Task: estimate the r2SCAN-D4/SMD//B3LYP-D4 result for the aqueous cleavage of the Si-O bond of Si(OH)3-OB(OH)2 (a cluster model of borosilicate glass) by F⁻ with NH4⁺ (microsolvated by 3 additional H2O, c(preassociated etchant) = 1 mol/L, associative path) (remark: this method missed its lab check).
Answer: complexation free energy at 25 °C (reactant complex minus separated reactants) -3.7 kJ mol⁻¹, G(TS1) − G(separated reactants) for Si–F formation at 25 °C 37.1 kJ mol⁻¹, Gibbs free energy change for forming the intermediate adduct from the separated reactants at 25 °C 7.9 kJ mol⁻¹, G_rel(TS2) at 25 °C (Si–O bond rupture, isolated reactants = 0) 43.5 kJ mol⁻¹ and free energy of the product complex with respect to the isolated reactants at 25 °C 13.8 kJ mol⁻¹

Q: What does LC-ωPBE-D3(BJ)/SMD//B3LYP-D4 give for the Si-O bond-breaking step in wet etching of SiO2 (modeled by the Si(OH)F2-OSiH3 cluster) by liquid water (no further explicit waters, etchant at 1 mol/L, associative path) (remark: this method missed its lab check)?
A: The complexation free energy at 25 °C (reactant complex minus separated reactants) is 3.1 kJ mol⁻¹, the G(TS1) − G(separated reactants) for Si–O formation at 25 °C is 35.3 kJ mol⁻¹, the Gibbs free energy change for forming the intermediate adduct from the separated reactants at 25 °C is 32.1 kJ mol⁻¹, the Gibbs free energy of TS2 (Si–O bond cleavage with H transfer) relative to the separated reactants at 25 °C is 118.7 kJ mol⁻¹ and the free energy of the product complex with respect to the isolated reactants at 25 °C is 22.9 kJ mol⁻¹.